Within ωB97M-V//r2SCAN+rVV10 with a CCSD(T) cluster correction, the reaction O-BCl2* + H → O-BCl* + HCl (ligand's removal by a hydrogen atom; following O-H* + BCl3 → O-BCl2* + HCl; the grafted B is bonded to one O of the surface) on α-cristobalite SiO2(101) with single silanols (one OH per surface Si) at 4.9 per nm² (1.63 nm² surface cell) (remark: not checked against measurements) is found to have a surface reaction barrier from the adsorbed reactant, E_act of 1.11 eV, an ETS − E(separated reactants) of 1.13 eV, a reverse activation energy from the adsorbed products of 0.75 eV and a max(Ej − Ei) over all states i and later states j of the reaction path, including the desorbed state of 1.13 eV. Within LAK on r2SCAN geometries, an O atom (bonded to 2 In and 1 Ga; 2.94 Å from the defect) at an O vacancy holding one H (charge +1; as H on metal; the missing O was bonded to 1 In, 1 Ga and 1 Zn; nearest metals In at 2.1 Å, Zn at 2.4 Å, Ga at 3.3 Å, In at 3.5 Å and Zn at 3.7 Å) in amorphous InGaZnO4 of low density (5.24 g/cm³) (remark: such values missed their lab check; a learned potential made the glass; includes a lasting rearrangement of the glass) is found to have a NQCC C_Q for ¹⁷O of 4.95 MHz.